DFT results

- MgCd3Zn2S6 (P3m1), neutral Zn vacancy (site 2 of 2), 36-atom cell: PBE (remark: doubtful: the moment doesn't fit the electron count, so bands are partly filled on this k-mesh) net spin magnetic moment per cell 1.556 μ_B, maximum local spin moment 0.229 μ_B
- orthorhombic YCrO3 (Pnma): MACE-MPA-0 (machine-learned potential) (remark: not the ground state) volume 11 Å^3/atom
- trigonal NbMo2(10-10) surface (P-3m1), 13.1 Å thick: AM05 (remark: doubtful: the cells may differ in a second way, such as a distortion that only some of them made, so their differences needn't come from the stated change) surface energy σ 2.7 J/m^2
- HfSnO4 (Cmmm), N substituting for O (next to 2 Hf and 1 Sn), under -0.8% of biaxial strain in the (010) plane ({110} on the underlying tetragonal axes), 25% N: mBJ net spin magnetic moment per cell 1 μ_B, maximum local spin moment 0.594 μ_B